Simulation summary

We ran DFT-HSE06 on calcium replacing yttrium adjacent to a missing oxygen atom in cubic yttrium oxide (charge 0, spin 1/2, on the Y site with 6 O at a mean 2.28 Å, about C1 symmetry, nucleus: Y with 5 O at 2.20 to 2.31 Å, 4.24 Å from the atom with the most spin) (remark: the isotropic part lacks core polarization) and found that its principal ⁸⁹Y hyperfine value (smallest in size) is -65.2 MHz, its principal ⁸⁹Y hyperfine value (middle in size) is -65.8 MHz and its principal ⁸⁹Y hyperfine value (largest in size) is -79.7 MHz.